Ti5Si3 (space group P63/mcm), jump of one host Ti atom into a neighboring Ti vacancy, 2.56 Å jump with fractional vector 0, 0, 0.5, from the 4d Ti site to an equivalent one by r2SCAN + a wind-force scattering model (remark: this method missed its lab check; may be far off, as the crystal has few carriers; not relaxed in its magnetic state; its sign is often wrong in transition metals) -> electron-wind coefficient K, the wind's effective charge times the resistivity (negative if pushed along the electron flow) (current along the jump) -360 μΩ cm
gaseous GeMe(NH2)2, name: diamido(methyl)germanium by ωB97M-V without VV10//ωB97X-D3(BJ) (remark: not checked against measurements) -> mean static electronic polarizability 10.4 Å³
Ge wet-etch step modeled by Ge-Ge cleavage of the GeHF2-GeH3 cluster with HF in water, 3 additional explicit H₂O, etchant at 1 mol L⁻¹, associative reaction path by r2SCAN-D4/SMD//B3LYP-D4 (remark: this method missed its lab check; in ωB97M-V/SMD it lies below a neighboring minimum, so is no barrier from that side) -> Gibbs energy of the first transition state relative to the separated reactants (Ge-F forms and H transfer, 25 °C) 20.9 kJ/mol, Gibbs energy of the third transition state relative to the separated reactants (H transfer, 25 °C) 141.6 kJ/mol
Rh(acac)(cod) adsorbed on Rh(111) precovered with 10.2 Si per nm², 1.57 nm² cell, acac: acetylacetonate, cod: 1,5-cyclooctadiene by RPBE//rev-vdW-DF2 (remark: the same calculation in rev-vdW-DF2 missed its lab check on clean surfaces; a bond is so stretched that an adsorbate may be little more than its pieces; an adsorbed state may be short-lived; it binds differently on the clean surface) -> change in adsorption energy from the clean surface (positive if weaker) -1.84 eV
gaseous TaCl3(OtBu), name: (tert-butoxo)trichlorotantalum by ωB97M-V//ωB97X-D3(BJ) (remark: spin-contaminated) -> Ta 5d share of the extra electron's orbital in the relaxed anion 71 %, Ta 6s share of the extra electron's orbital in the relaxed anion 26 %, root-mean-square radius of the extra electron's orbital in the relaxed anion 1.6 Å
bond scission in adsorbed SiH3 yielding SiH2* + H* on the Ni/Si termination of NiSi(010) (Miller indices for b < a < c) by rev-vdW-DF2 (remark: this method missed its lab check; a pose with a barely broken bond is lower) -> activation barrier from the adsorbed reactant 0.41 eV
non-crystalline Al2O3 with 7.2 surface OH groups per square nanometer, reaction MoCl5 → MoCl4* + Cl* at a full inhibitor layer of dichlorodimethylsilane (bound by SiMe2Cl2 + H* → SiC2H6Cl* + HCl; 3.6 per nm²), less one molecule per cell,, 1.11 nm² slab cell, gas phase at 10 Pa by transition-state theory on r2SCAN+rVV10 (remark: not checked against measurements; in the adsorbed product the ligand only bridges to the surface; one patch of a glass that a learned potential made; the product can fall back, so it assumes a further step that takes 1 s; the slab has a lower form; with estimated vibrations) -> log10 of the net rate per site in s⁻¹, ignoring competing reactions (250 °C) -14.2, log10 of the net rate per site in s⁻¹, ignoring competing reactions (400 °C) -14.1, log10 of the net rate per site in s⁻¹, ignoring competing reactions (550 °C) -14.1
ZrN (space group Fm-3m), aluminum atoms randomly occupying zirconium lattice sites, 5.8 defects per 100 lattice sites, i.e. 12% of the Zr sublattice by r2SCAN on PBEsol geometries -> density of states at the Fermi level 0.29 states/(eV atom)